We ran LAK on W2MoSi (P42/mmc) (at the lattice parameters of V2MoSi) and found that its density of states N(E) averaged over approximately E_F ± 0.2 eV is 0.375 states/eV per atom. When Cs4Cu4Te3Se (Cm) (-4.5% uniaxial deformation along [100]) is calculated with GW (G₀W₀@PBEsol), the calculated E_g^dir is 2.500 eV. We ran r2SCAN+D3(BJ) on Sr4NBiO (I4mm) and found that its electron effective mass m* is 0.14 m_0. We ran r2SCAN on LaPdCu2 (R3m) (remark: without LO-TO splitting) and found that its top zone-centre optical mode is 216 1/cm. We ran OFR2 on Pt4Au (R-3m) and found that its heat of formation is 0.02 eV atom⁻¹. We ran PET-OMat-S (machine-learned potential) on LiPtGa (P63/mmc) (remark: without LO-TO splitting) and found that its top zone-centre optical mode is 435 1/cm. When InNbO4 (P2/c) is calculated with HSE06, the calculated bandgap energy is 4.81 eV. We ran PBEsol+D3 on BaMgO2 (P3121) and found that its heat of formation is -2.85 eV atom⁻¹. When full-Heusler FeCo2Ga is calculated with LDA, the density of states N(E) averaged over approximately E_F ± 0.2 eV is 0.500 states/eV per atom, the Fermi velocity averaged over the Fermi surface is 3.818 10⁵ m/s, the electron spin polarization in an energy window around E_F is -10.38 % and the largest local magnetic moment (spin contribution) is 2.584 μ_B. We ran HSE06 on Ga3BiSeTe5 (Cm) (at the lattice parameters of BiSb3SeTe5) and found that its calculated bandgap energy is 0.35 eV. We ran PET-MAD-S 1.6 (machine-learned potential) on Al5P2Sb3 (R3m) and found that its single-crystal elastic constant C44 is 29.92 GPa, its Poisson's ratio (Voigt–Reuss–Hill average) is 0.271, its H_V (empirical estimate) is 4.874 GPa, its longitudinal wave speed c_L in a polycrystal is 5.324 km s⁻¹, its speed of sound (shear waves, polycrystal) is 2.983 km s⁻¹ and its θ_D from elastic constants is 334.8 K. When SrCoAl6 (P4/mmm) is calculated with HSE06, the volume per atom is 18.8 Å^3/atom.